First-principles data

| compound | symmetry | system | theory | remark | result |
|---|---|---|---|---|---|
| F monomer on bare InP(110) | - | - | r2SCAN+rVV10 | this method missed its lab check on barriers; the search for paths was incomplete; a saddle lies slightly off the traced path; a lower route may have been missed | hopping barrier along the easiest diffusion direction 0.326 eV; second-lowest directional hopping barrier for surface diffusion 1.006 eV |
| pentatitanium trisilicide | #193 | Zr at the Si position (ZrSi), rich limits from the elemental reference phases or the onset of spontaneous vacancy formation, neglecting secondary compound phases | optB86b-vdW on r2SCAN geometries | not checked against measurements | Zr impurity formation energy in the Ti-rich limit, referenced to bulk Zr 1.83 eV; Zr impurity formation energy in the Si-rich limit, referenced to bulk Zr 3.90 eV |
| pre-reaction complex of the gas-phase protolysis HfF4 + (CH3)2NNH2 → Hf(CH3N(CH3)NH)F3 + HF | - | multiplicity = 1 | ωB97M-V//ωB97X-D3(BJ) | not checked against measurements | ΔH(298 K) relative to separated reactants -117.3 kJ/mol |
| amorphous In-Ga-O with In:Ga = 1:5 | - | O atom (of a hydroxyl; neighbours Ga at 1.96 Å (which has 5 O), In at 2.13 Å (6 O); H at 0.989 Å; 0.99 Å from the defect) at interstitial H (charge +1; as a hydroxyl; nearest metals Ga at 2.5 Å, Ga at 2.6 Å, In at 2.7 Å, Ga at 3.2 Å and Ga at 3.4 Å) | HSE06 ΔSCF on r2SCAN geometries | a learned potential made the glass; includes a lasting rearrangement of the glass; without the cell's charged background, about 0.2 eV higher per unit of positive charge | ΔEB(O 1s) with respect to the pristine-film O average 0.50 eV |
| Al(C2H5)2F* → Al(C2H5)2* + F* on the Al-terminated D0₂₃ ZrAl3(110) surface | - | - | r2SCAN+rVV10//rev-vdW-DF2 | the same calculation in rev-vdW-DF2 missed its lab check; a reactant or product has no intact minimum | activation energy from the adsorbed reactant 0.52 eV; ETS − E(gas-phase reactant) -1.43 eV |
| amorphous In-Zn-O with In:Zn = 1:3 | - | O vacancy holding one H (charge 0; with one electron trapped on metals) | HSE06 on r2SCAN geometries | not checked against measurements; a learned potential made the glass; such forms are almost never the stable ones; most sites may ionize in a larger cell; some sites aren't minima in HSE06 | total In, Ga and H hyperfine broadening of the ESR signal (1σ), average of 4 sites 180.8 mT; σ of the entire EPR pattern (In, Ga and H hfs), min of 4 sites 13.7 mT; second-moment width √M2 of the whole EPR spectrum from In, Ga and H hyperfine couplings (highest of 4 sites) 486.8 mT; site-to-site scatter (1σ, 4 sites) in the standard deviation of the entire EPR pattern arising from In, Ga and H hyperfine interactions 209.5 mT |
| ordered Hf0.5Zr0.5O2 | #7 | Ta at the Hf position (TaHf), polar orthorhombic phase, Hf and Zr in alternate (001) planes, charge -1, spin 1, about C1 symmetry, nucleus: Hf with 7 O at 2.05 to 2.22 Å, 3.48 Å from the atom with the most spin | DD-PBE0 on HSE06 geometries | hardly checked against measurements for such a metal; the isotropic part lacks core polarization | ¹⁷⁷Hf Fermi contact hyperfine interaction 9.44 MHz; axial part (A∥ − A_iso)/2 of the ¹⁷⁷Hf hyperfine tensor -0.28 MHz |
| an adlayer of CH3CH(CH2)CH3 on Al-terminated NiAl(100) | - | 1.0 nm² cell | RPBE//rev-vdW-DF2 | not checked against measurements; a forced packing, past saturation | mean formation energy per adsorbate at 6.0 per nm², against CH4(g) and H2(g) 4.21 eV; mean formation energy per adsorbate at 7.0 per nm², against CH4(g) and H2(g) 5.06 eV; mean formation energy per adsorbate at 8.0 per nm², against CH4(g) and H2(g) 6.36 eV |
| alpha-cristobalite SiO2 (101) surface carrying 4.9 × 10¹⁴ single silanols/cm² | - | band of the wag of NH2 bonded to Hf (one mode per cell) at the reacting site after the step O-HfBr3* + NH3 → O-HfBr2(NH2)* + HBr (earlier: HfBr4 binds at O-H and loses Br as HBr), computational cell 1.6 nm² in area | r2SCAN+rVV10 | such values missed their lab check in r2SCAN+rVV10; the product may have lower forms; less sure, as it couples to atoms that were held | harmonic frequency 520 cm⁻¹; harmonic wavenumber with deuterium substituted for hydrogen 405 cm⁻¹ |
| amorphous HfO2 surface at a coverage of 6.7 F atoms per nm² | - | F atom (bonded to Cl; F-Cl 1.65 Å) of intact adsorbed ClF3, adsorption density 0.84 nm⁻² | r2SCAN ΔSCF on r2SCAN+rVV10 geometries | not checked against measurements; one small patch, and a learned potential made the glass; the surface is metastable, as it has a lower form; partly dissociated, with a bond stretched by over 18%; at best metastable, as a reacted form is lower; less sure, as electrons probably drifted into a level that the hole pulls down | shift in fluorine 1s binding energy from that of fluorine bonded to chlorine at a distance of 1.71 Å in ClF3 vapour -0.85 eV; final-state (screening) part of the F 1s shift (relative to F bonded to Cl in gaseous ClF3, 1.71 Å from its heavy neighbour) -1.82 eV |
| one V atom on substrate-free monolayer 1H-MoSe2 with one vacant Mo site | - | - | RPBE on r2SCAN+rVV10 geometries | the same calculation in r2SCAN+rVV10 missed its lab check | E_sheet + E_free atom − E_sheet+atom at the most stable site 10.36 eV; saddle-point energy for permeation relative to the free atom -4.48 eV; energy at the most stable site relative to an adatom on the pristine sheet -8.80 eV; ETS for penetration vs. adatom on the pristine sheet -2.92 eV |
| amorphous In-Ga-O with In:Ga = 3:1 | - | O atom (neighbours Ga at 1.94 Å (which has 5 O), In at 2.17 Å (6 O), In at 2.26 Å (5 O), In at 2.26 Å (5 O)), melt-quench model no. 8, without defects, 1 eV smearing, energy calibration from the experimental ZnO peak position | r2SCAN with a full core hole | such values missed their lab check; a learned potential made the glass | O K-edge absorption threshold (taken at a cross-section of 0.25 Mb) 531.69 eV; intensity-weighted mean energy of the O K-edge absorption (528–548 eV) 538.61 eV; position of the 1st of 4 absorption peaks at the O K edge 533.7 eV; O K-edge XAS peak position (peak 2 of 4) 537.5 eV; energy of the 3rd of 4 peaks in the O K-edge XAS spectrum 540.2 eV; oxygen K-edge absorption peak energy (4th of 4 peaks) 546.8 eV |
| β-Si3N4(0001) (NH2: 6.0 nm⁻², NH: 6.0 nm⁻²) | - | band of the antisymmetric Si-N stretch of NH2 bonded to two Si (mixed with the bend of NH bonded to two Si; 2 modes per cell) at the reacting site after the step N-MoF5* + N2H4 → N-MoF4(NHNH2)* + HF (earlier: MoF6 binds at N-H and loses F as HF; one surface proton had also moved), computational cell 1.5 nm² in area | rev-vdW-DF2 | the product may have lower forms | mean bond distance of the stretching bonds 1.833 angstrom |
| hafnium | #194 | vacancy-assisted Pd migration, substitutional on the Hf site, paired with V_Hf | RPBE on r2SCAN geometries | not checked against measurements | activation energy for migration within the (001) plane 0.63 eV; Em (3D), upper bound 0.73 eV; highest transition-state energy among the impurity hops, referenced to the ground-state impurity–vacancy complex 0.63 eV; Eb(solute–vacancy), with Eb > 0 for attraction 0.06 eV |
| GaN(0001) with three OH and one H2O per four outermost Ga atoms, one on each | - | Si atom (in C3H9Si; bonded to 3 C, and to O of the surface) of reacted SiMe3Cl (split into C3H10OSi (with OH from the slab, with no bond to the surface) and Cl (on Ga)), adsorption density 0.95 nm⁻² | PBEsol ΔSCF on r2SCAN+rVV10 geometries | not checked against measurements; the slab has an unscreened polarization field; the surface is metastable, as it has a lower form; other products may be lower | ΔBE(Si 2p3/2) vs. Si bonded to 3 C and 1 Cl in Me3SiCl(g) -1.15 eV |
| Pca21-phase HfO2 with lanthanum on 6.25% of its cation sites, 1.56% of its O sites vacant to compensate and a further 1.56% vacant without compensation | - | unstressed, one Hf30La2O62 SQS, uniform polarization inversion, polar → tetragonal → reversed polar | GGA-PBEsol | not checked against measurements; the tetragonal structure is distorted | energy barrier for polarization reversal 69.5 meV per formula unit; ΔE(reversed − initial), same dopant site occupancy 48.2 meV per formula unit; spontaneous polarisation along c, taken as half the switched charge 44.2 μC/cm2 |
| 4H-silicon carbide | - | O-Ti pair (O_{i}–Ti_{Si}), 4H polytype, charge +1, spin 1/2, on the quasi-cubic site of Si, about Cs symmetry, nucleus: Si with 4 C at 1.84 to 1.88 Å, 1.84 Å from the atom with the most spin, mean of 2 alike | HSE06 hybrid DFT | - | Voronoi spin population of the atom 0.003 electrons; l = 0 projected spin population in the atom's PAW sphere -0.003 electrons; Np↑ − Np↓ in the atom's PAW sphere -0.008 electrons; d contribution to the site's PAW-sphere spin magnetisation 0.009 electrons |
| hydroxylated α-Al2O3(0001) (15.3 bridging OH/nm²) | - | In atom (bonded to 3 N, and to O of the surface) of intact adsorbed In(NMe2)3, adsorption density 0.73 nm⁻² | r2SCAN on r2SCAN+rVV10 geometries | - | Q_Bader of In (ground state) 1.66 e; Bader charge on In in the core-hole state, including the charge of the hole 2.03 e; screening electrons gained by the adsorbate with the core hole (Bader count, which overstates charge transfer) 0.17 |
| the reaction AlH(dmap)* → Al(dmap)* + H* on Al-terminated Ni2Al3(10-11) | - | dmap: 1-dimethylamino-2-propoxide | harmonic transition-state theory on RPBE//rev-vdW-DF2 | - | log10 of the forward rate constant in s⁻¹ at 200 °C 8.5; log10 of the forward rate constant in s⁻¹ at 300 °C 9.3; log10 of the forward rate constant in s⁻¹ at 400 °C 9.9; log10 of the reverse rate coefficient in s⁻¹ per surface site at 300 °C, for unit coverages of the reacting species 8.3 |
| anosovite-type tantalum(V) nitride | - | Co at the Ta position (CoTa), substitutional on Wyckoff letter c (multiplicity 4), nitrogen coordination number 6, mean neighbour distance 2.08 Å | r2SCAN meta-GGA | - | nearest-neighbor Co-N distance (charge state +3) 1.96 angstrom; displacement of Co from the lattice site in charge state +3 0.32 angstrom; nearest-neighbor Co-N distance (charge state +2) 1.77 angstrom; displacement of Co from the lattice site in charge state +2 0.58 angstrom; nearest-neighbor Co-N distance (charge state -3) 1.99 angstrom; displacement of Co from the lattice site in charge state -3 0.12 angstrom |
| polar orthorhombic (Pca21) ZrO2 with V on 12.5% of the cation sites and N on 6.25% of the anion sites | - | stress-free, one quasi-random Zr28V4O60N4 cell, uniform polarization reversal with the polar and spacer layers swapping roles | r2SCAN+rVV10 | the polar phase is strongly distorted; a more distorted form of the stress-free polar phase is lower | average displacement of the anions with respect to the cations 0.328 angstrom; mean effective charge of an anion over its switching displacement -1.99 e |
| amorphous InGaZnO_x (In/Ga/Zn molar ratio 2/1/2) | - | Zn atom (bonded to 4 O; 3.67 Å from the defect) at interstitial H (charge -1; as H on metal; nearest metals Zn at 1.7 Å, Ga at 2.0 Å, Zn at 2.0 Å, Ga at 3.1 Å and Zn at 3.2 Å) | r2SCAN meta-GGA | such values missed their lab check; a learned potential made the glass; usually not the lowest form at this charge; the sign means little, as η is near 1 | ⁶⁷Zn C_Q -17.1 MHz; ηQ 0.92 |
| NH3 adsorbed on Mo(110) precovered with 1.1 PhMe per nm² | - | 1.75 nm² cell | r2SCAN+rVV10//rev-vdW-DF2 | the same calculation in rev-vdW-DF2 missed its lab check on clean surfaces; the clean surface's cell may differ in width | adsorption energy difference from the bare surface (positive if weaker) 0.20 eV |
| cubic gallium arsenide | - | Ir interstitial defect (Ir_{i}), charge -1, atom: As with 4 Ga at 2.41 to 2.79 Å and 1 Ir at 2.48 Å, 2.5 Å from the defect | r2SCAN ΔSCF | such values missed their lab check; one k-point can split like atoms by about 0.3 eV | ΔBE(As 3d) vs. defect-free bulk -0.44 eV; initial-state term of ΔEB(As 3d) (defective minus perfect crystal) -0.31 eV; screening contribution to the As 3d binding-energy shift with respect to the pristine crystal -0.13 eV |